DFT results

1. ScHf5N6 (C2/m), interstitial Al: r2SCAN meta-GGA (remark: with one N atom pushed out of its site, with the framework broken) binding energy Eb of one inserted Al atom -8.93 eV